Calculated properties

Crystal & Space group & Case & Functional & Volume [Å³/atom] \\
\hline
Pb$_{2}$GeSiO$_{8}$ & C2/m & - & r²SCAN+rVV10 & 11 \\
MnIr$_{2}$ & Cmmm & - & SevenNet-l3i5 (machine-learned potential) & 13 \\
Ba$_{3}$MgO & Pm$\bar{3}$m & +2% equibiaxial strain in (001) & SOGGA & 33 \\
K2NbRuO6 & Fm-3m & - & PBEsol & 12 \\
Cs$_{2}$K$_{2}$OCl$_{2}$ & I4/mmm & - & HSE06 & 34 \\
Ir$_{2}$CuZn & P4mm & - & r²SCAN+rVV10 & 13 \\
WRu$_{3}$Cu$_{2}$ & P4/mmm & - & r²SCAN+SOC & 13 \\
LuScGe$_{2}$O$_{7}$ & C2 & - & PBEsol & 13 \\
Cu$_{2}$ZnSnS$_{2}$TeSe & Cm & - & LDA & 22 \\
Al5AsSb4 & Imm2 & at 0.5 GPa & vdW-DF2 & 31 \\
Pb$_{2}$Sn$_{2}$HgTe$_{5}$ & Cm & - & PBEsol & 32 \\
Fr$_{2}$AgSbBr$_{2}$Cl$_{4}$ & I4/mmm & - & PET-MAD-S 1.6 (machine-learned potential) & 32 \\
MgCd$_{2}$Zn$_{3}$Te$_{6}$ & P3m1 & - & HSE06 & 32 \\
KRhS$_{2}$ & P$\bar{3}$m1 & - & HSE06 & 20 \\
CdRh2In & Fm-3m & - & mBEEF & 16 \\
AuBiOTe & Cmme & - & PBEsol & 21 \\